Computed values

Within scalar-relativistic r²SCAN, an isolated pair of neutral V and Se atoms (lowest electronic state found, relative to the separate atoms) (remark: not checked against measurements; r2SCAN's free V atom has a configuration that isn't the lowest in CCSD(T)) is found to have a potential energy of interaction with the atoms 0.9 Å apart of 175.6 eV, a potential energy of interaction with the atoms 1 Å apart of 110.8 eV, a potential energy of interaction with the atoms 1.1 Å apart of 69.84 eV, a potential energy of interaction with the atoms 1.2 Å apart of 44.06 eV, a potential energy of interaction with the atoms 1.3 Å apart of 27.78 eV and a potential energy of interaction with the atoms 1.4 Å apart of 16.46 eV.
a free pair of neutral tin and tellurium atoms (zero of energy at infinitely separated atoms, lowest electronic state obtained) was studied in scalar-relativistic r²SCAN (remark: not checked against measurements), where its potential energy of interaction with the atoms 0.35 Å apart equals 9508.2 eV, its potential energy of interaction with the atoms 0.4 Å apart equals 6644.4 eV, its potential energy of interaction with the atoms 0.45 Å apart equals 4827.2 eV, its potential energy of interaction with the atoms 0.5 Å apart equals 3582.0 eV, its potential energy of interaction with the atoms 0.6 Å apart equals 2029.7 eV and its potential energy of interaction with the atoms 0.7 Å apart equals 1188.7 eV.
a free pair of neutral ruthenium and mercury atoms (zero of energy at infinitely separated atoms, lowest electronic state obtained) was studied in scalar-relativistic CCSD(T) (remark: not checked against measurements), where its potential energy of interaction with the atoms 1.5 Å apart equals 34.47 eV, its potential energy of interaction with the atoms 1.6 Å apart equals 23.04 eV, its potential energy of interaction with the atoms 1.8 Å apart equals 9.936 eV, its potential energy of interaction with the atoms 2 Å apart equals 3.907 eV, its potential energy of interaction with the atoms 2.2 Å apart equals 1.413 eV and its potential energy of interaction with the atoms 2.4 Å apart equals 0.256 eV.
a free pair of neutral sulfur and technetium atoms (zero of energy at infinitely separated atoms, lowest electronic state obtained) was studied in scalar-relativistic ωB97M-V (remark: not checked against measurements), where its potential energy of interaction with the atoms 0.6 Å apart equals 728.4 eV, its potential energy of interaction with the atoms 0.7 Å apart equals 444.9 eV, its potential energy of interaction with the atoms 0.8 Å apart equals 277.9 eV, its potential energy of interaction with the atoms 0.9 Å apart equals 172.1 eV, its potential energy of interaction with the atoms 1 Å apart equals 105.2 eV and its potential energy of interaction with the atoms 1.1 Å apart equals 64.67 eV.